DFT results

At the scalar-relativistic MP2 level, a pair of neutral Cd and La atoms in vacuum (lowest electronic state found, relative to the separate atoms) (remark: not checked against measurements) shows a V(r = 1.6 Å) of 26.93 eV, a V(r = 1.8 Å) of 13.47 eV, a V(r = 2 Å) of 6.863 eV, a V(r = 2.4 Å) of 1.375 eV, a V(r = 2.6 Å) of 0.463 eV and a V(r = 2.8 Å) of 0.061 eV.

At the r2SCAN ΔSCF on r2SCAN+rVV10 geometries level, a surface Zn atom (bonded to 3 O, and to Cl of the adsorbate; 1.7 Å below the adsorbate-free surface's top heavy atom) beside intact adsorbed HfCl4 on pristine am-InGaZnO$_4$ surface (coverage 0.86 per nm²) (remark: its lab check passed, but had no case like this; one small patch, and a learned potential made the glass) shows a zinc 2p3/2 core-electron binding energy shift (ΔCEBE) from the same level in the substrate of 0.59 eV, a Zn 2p3/2 BE shift from the substrate line (initial-state part only) of 0.60 eV and a core-hole screening contribution to the Zn 2p3/2 BE shift relative to the substrate signal of -0.01 eV.

At the r2SCAN+rVV10 level, an m-HfO$_2$ (101) slab in vacuum (P21/c, 5 cation layers) (bare) (remark: not checked against measurements) shows a ⟨M–O⟩ bond length of 2-coordinated O at the higher-vacuum-level termination of 1.98 angstrom, an avg. O Bader charge (bound to 2 cations, higher-E$_{vac}$ face) of -1.26 e, a ⟨M–O⟩ bond length of 3-coordinated O at the higher-vacuum-level termination of 2.09 angstrom, an avg. O Bader charge (bound to 3 cations, higher-E$_{vac}$ face) of -1.30 e, a ⟨M–O⟩ bond length of 4-coordinated O at the higher-vacuum-level termination of 2.19 angstrom and an avg. O Bader charge (bound to 4 cations, higher-E$_{vac}$ face) of -1.37 e.

According to ωB97M-V//PBE0-D3(BJ), gaseous CoCl2 has a multiplicity (2S + 1) of the ground state of 4.